DFT results

crystal  case  functional  remark  E_segr vs the same defect in bulk Al3Sc (<0 = bound) [eV]
diffusion of the pair of substitutional Cl and a vacancy on Al sites along the coincidence interface of Al3Sc(111) with N-terminated WC-type TaN(0001)  periodic interface cell with 1:4 surface cells, 0° between the lattices, TaN strain -1.6% × -1.6%  PBEsol  the same calculation in r2SCAN missed its lab check; an idealized interface  -0.99